Compound; Case; Functional; Remark; IR intensity per cell with the field normal to the surface [km/mol]
Si(100)-(2×1) with coadsorbed NH2 and H (one pair per dimer, all NH2 along one edge of the dimer row); band of the scissor of NH2 bonded to Si (2 modes per cell) at the reacting site after the step N-H* + HfCl4 → N-HfCl3* + HCl, 1.2 nm² cell; DFT (PBEsol); "not checked against measurements; the product may have lower forms"; 21